rhombohedral GdBrCl [R3m, #160]; HSE06; calculated E_g^dir: 1.67 eV
monoclinic ScMoO₂ [C2/c, #15]; r2SCAN+U; calculated E_g^dir: 0.58 eV
Gd3In5O12 [Ia-3d]; HSE06; calculated E_g^dir: 3.40 eV
V3Te2Se [Pmmn]; r2SCAN+rVV10; calculated E_g^dir: 0.20 eV